First-principles data

Crystal & Symmetry & System & Functional & Minimum C-Cu distance [Å] \\
\hline
Cu & Fm-3m & Ni-C pair (Ni on Cu's site and interstitial C), 108-site supercell, 4.03 Å apart, sharing 1 host neighbour, C beside 6 Cu & r2SCAN meta-GGA & 1.90 \\